Calculated properties

Formula	Space group	Theory	Density of states at the Fermi level [per eV per atom]
triclinic MoNi3Pt	P-1	r2SCAN meta-GGA	1.08
orthorhombic Ir3Zn2Ga	Cmmm	r2SCAN meta-GGA	0.29
orthorhombic ZrMn6Ga6	Imm2	r2SCAN meta-GGA	0.40
rhombohedral AgHf4S8	R-3m	r2SCAN meta-GGA	0.36